First-principles data

| crystal | space group | functional | m* of holes parallel to the (001) plane [m_e] | hole mass parallel to the c-axis [m_e] |
|---|---|---|---|---|
| CeLiCsCl6 | #163 | r²SCAN+rVV10 | 15 | 18 |